MgO (magnesium oxide), $\mathrm{B_{Mg}}$–$\mathrm{Na_{Mg}}$ complex, charge +1, spin 1/2, about C1 symmetry, nucleus: Na with 6 O at 2.20 to 2.28 Å, part of the defect, 2.27 Å from the atom with the most spin | r2SCAN on HSE06 geometries | quadrupole coupling eQVzz/h of ²³Na: -2.50 MHz | net spin on the atom (in its Voronoi cell): 0.002 electrons